Simulation summary

Compound  Space group  Case  Method  Result
Te$_4$O$_9$  R-3  (0001) face  r²SCAN+rVV10  surface energy γ 0.3 J/m²
Sm$_4$RhSn$_4$  C2/m  (100) face  r2SCAN  surface energy γ 1.0 J/m²
MnRu15ZnGe15  R3  -  r²SCANh  calculated band gap E$_g$ 0.0 eV
Mg6Zr21C26  Fm-3m  -  r2SCAN  magnetic moment 0.0 μB/atom
BaPt2Au3  P6/mmm  neutral Pt vacancy  r2SCAN  total magnetic moment change ΔM upon vacancy formation 0.00 μB
Cs$_2$Hf$_2$CP$_2$  I4/mmm  -  r²SCAN+rVV10  D$_{calc}$ 6.46 g/cm³; energy above the convex hull of competing phases 162 meV/atom; atomization energy per atom 5.03 eV per atom; density of states at the Fermi level 0.04 per eV per atom
MgCdPN3  Pna21  -  HSE06  calculated band gap E$_g$ 3.0 eV
YFe3Ge2  P6/mmm  -  r2SCAN  enthalpy of formation -0.3 eV per atom
YAu$_3$  Pmmn  (021) face  r2SCAN  workfunction 4.1 eV
Zr$_2$Be$_{17}$  R-3m  (01-11) face  r²SCAN+rVV10  surface energy γ 2.9 J/m²
ordered Hg$_{0.0625}$Zn$_{0.9375}$  P-6m2  -  r²SCAN+rVV10  enthalpy of formation 0.0 eV per atom
RuIn$_2$Sn  P4$_2$/mnm  -  r2SCAN  D$_{calc}$ 8.32 g/cm³; energy above the convex hull of competing phases 83 meV/atom; atomization energy per atom 3.71 eV per atom; density of states at the Fermi level 0.42 per eV per atom
Al$_4$Mo$_5$ReN$_{12}$  Amm2  -  PBEsol  D$_{calc}$ 7.42 g/cm³; energy above the convex hull of competing phases -8 meV/atom; density of states at the Fermi level 0.18 per eV per atom
BaV$_4$O$_{10}$  C2/m  -  r2SCAN  magnetic moment 0.0 μB/atom
TaRu2  P63/mmc  -  r2SCAN  D$_{calc}$ 14.16 g/cm³; atomization energy per atom 6.80 eV per atom; density of states at the Fermi level 0.871 per eV per atom
TiTa$_2$N$_5$  Cmcm  -  r2SCAN  enthalpy of formation -1.1 eV per atom
Zn$_4$Sb$_5$I  I-4  -  r²SCAN+rVV10  shear modulus 22 GPa; E-modulus 57 GPa
Ni$_3$Ga$_3$Bi  P-3m1  -  r2SCAN  D$_{calc}$ 8.98 g/cm³; energy above the convex hull of competing phases 50 meV/atom; atomization energy per atom 3.83 eV per atom; density of states at the Fermi level 0.34 per eV per atom
MgVO$_2$  I4$_1$/amd  (100) face, on: cation, u: V 3  r²SCAN+U with 3 eV on V  CO adsorption energy at a metal or metalloid cation site -0.86 eV; H$_2$O adsorption energy at a metal or metalloid cation site -0.64 eV; E$_{ads}$(CO) − E$_{ads}$(H$_2$O) on a metal or metalloid ion -0.22 eV
MnSn3O8  P2/c  -  r²SCAN+rVV10  B$_0$ 213 GPa
KMn2FeO6  C2/m  -  r²SCAN+U  cell volume per atom 14 Å³/atom
(NO$_2$)$_8$(PBrF$_5$)(PF$_6$)$_7$  Amm2  -  HSE06+D3  enthalpy of formation -1.8 eV per atom
LaNiSnH$_2$  P6$_3$/mmc  -  r2SCAN  enthalpy of formation -0.6 eV per atom
Fe$_2$Ga$_3$  P-3m1  -  r2SCAN  D$_{calc}$ 7.24 g/cm³; energy above the convex hull of competing phases 9 meV/atom; atomization energy per atom 3.67 eV per atom; density of states at the Fermi level 0.30 per eV per atom